DFT results

MoP (P-6m2), +1.5% biaxial strain in the (0001) plane
functional: DFT (PBEsol)
D(E) averaged from about 0.2 eV below to about 0.2 eV above E_F: 0.428 states/eV per atom
Fermi-surface average of v_F: 5.794 10⁵ m/s
direction-averaged ω_p: 5.376 eV
unscreened plasma energy in the basal plane: 5.139 eV
intraband plasma frequency ω_p (E ∥ c): 5.822 eV
bulk resistivity × MFP, directional mean: 11.11 10⁻¹⁶ Ω m²